Simulation summary

VCr2 in I4/mmm, (001) surface, 4.3 Å film; r²SCAN (remark: doubtful); net spin moment 2.06 μ_B/atom
ScZrZn2, (010) film, about 14 Å thick ({110} on the underlying cubic axes), with Y for the outermost Sc; r²SCAN; N(E) within ~0.2 eV of E_F 0.754 states/eV per atom
orthorhombic In3NP2 in Imm2, Se-for-P substitution, 1 in every 10 substituted; HSE; substitution energy -0.21 eV
trigonal MnS2 in P-3m1, 2D sheet, 1-layer-thick film; HSE; VBM depth below vacuum 5.98 eV
orthorhombic TaTiRu6 in Pmm2; HSE; N(E) within ~0.4 eV of E_F 0.701 states/eV per atom
tetragonal ZrRh5In4 in P4/mmm; PET-OMAD-S (machine-learned potential) (remark: without LO-TO splitting); maximum zone-center phonon frequency (no LO-TO splitting) 220 1/cm
monoclinic La6As2P3S in C2/m; r²SCAN; unit-cell parameter a 18.75 angstrom; b-axis length 4.303 angstrom; c 8.608 angstrom
orthorhombic HgS in Pmn2_1, (100) facet, 15.3 Å thick film; HSEsol; theoretical bandgap 1.63 eV; vs expt.: bulk HgS (red HgS, P3121): band gap 2.1 eV